Simulation summary

When the reaction GaEt3 → GaEt2* + Et* (dissociative adsorption) on bare monoclinic HfO2(-111) (1.31 nm² cell) is calculated with transition-state theory on rev-vdW-DF2//r2SCAN+rVV10 (remark: r2SCAN+rVV10 missed its lab check on barriers; a lower path may exist), the log10 of the rate constant of crossing the barrier in s⁻¹ (from the adsorbed state, 100 °C) is 7.0, the log10 of the rate constant of crossing the barrier in s⁻¹ (from the adsorbed state, 200 °C) is 8.3, the log10 of the rate constant of crossing the barrier in s⁻¹ (from the adsorbed state, 300 °C) is 9.1 and the log10 of the rate constant of crossing the barrier in s⁻¹ (from the adsorbed state, 400 °C) is 9.7. We ran r2SCAN+rVV10 on the band of the bend of OH bonded to Ta (mixed with the motion of the slab's own bonds; the 2nd highest in wavenumber of 3 such; 3 modes per cell) at the reacting site before the step Ta-O-H* + HfCl4 → Ta-O-HfCl3* + HCl (earlier: TaCl5 binds at O-H and loses Cl as HCl, then H2O replaces the grafted group's Cl with OH, releasing HCl (four times)) on SiO2(101) (α-cristobalite, 4.9 single silanols/nm²) (1.6 nm² cell) (remark: such values missed their lab check in r2SCAN+rVV10; less sure, as it couples to atoms that were held) and found that its harmonic wavenumber (intensity-weighted mean) is 731 cm-1.